Calculated properties

[LAK on r²SCAN geometries] amorphous InGaZnO4 with a low mass density of 5.24 g cm⁻³, O atom (bonded to 1 In and 2 Ga; 3.08 Å from the defect) at an O vacancy with one H 2.6 Å away (charge -1; as H on metal; the missing O was bonded to 2 In and 2 Zn; the metals nearest to the vacant site are In at 1.6 Å, In at 2.0 Å, Zn at 2.2 Å, Zn at 2.3 Å and Ga at 3.4 Å) (remark: such values missed their lab check; a learned potential made the glass; metals trap two of the electrons, and in HSE06 such forms are almost never as stable as charge +1): ¹⁷O NMR quadrupolar coupling parameter C_Q = 4.52 MHz
[HSE06 on r²SCAN geometries] amorphous In-Ga-Zn oxide (In:Ga:Zn = 1:3:6), O atom (bonded to 2 Ga and 1 Zn at 1.84 to 1.93 Å), defect-free, quenched sample 7 (remark: such values missed their lab check; a learned potential made the glass): ¹⁷O NMR quadrupolar coupling parameter C_Q = 6.17 MHz